Calculated properties

Calculations on tris(tert-butoxy)(hydroxy)silane adsorbed on a full inhibitor layer of butanethiol (bound by BuSH → C4H9S* + ½ H2; 6.1 per nm²) on bare W(110) surface (1.48 nm² cell) with r²SCAN+rVV10 (remark: not checked against measurements) yield a molecular ΔE_ads (negative for binding) of -0.63 eV.
Calculations on Si(NCO)4 adsorbed on a full inhibitor layer of (dimethylamino)trimethylsilane (bound by SiMe3(NMe2) + H* → SiC3H9* + C2H7N; 0.7 per nm²) on methylated amorphous SiO2 with 2.8 Si-CH3/nm² and 1.4 OH/nm² (model of SiOCH) (1.45 nm² cell) with r²SCAN+rVV10 (remark: not checked against measurements; one patch of a glass that a learned potential made; the slab may have a lower form) yield a molecular ΔE_ads (negative for binding) of -0.77 eV.